formula; space group; system; functional; result
MnPTe3; -; sheet; DFT-PBE; "density of states within about 0.2 eV of the Fermi energy 0.718 states/eV per atom; spin polarization around the Fermi energy -45.64 %; max. atomic spin moment ms 1.841 Bohr magnetons"
WReTe4; -; isolated sheet; DFT-PBE; density of states within about 0.2 eV of the Fermi energy 0.337 states/eV per atom
ZrAgSi2; P4/nmm; -; LAK; density of states within about 0.2 eV of the Fermi energy 0.378 states/eV per atom
ordered PdGe0.5Si0.5; C222; -; DFT-PBEsol; "density of states within about 0.2 eV of the Fermi energy 0.382 states/eV per atom; Fermi velocity averaged over the Fermi surface 5.469 10⁵ m/s"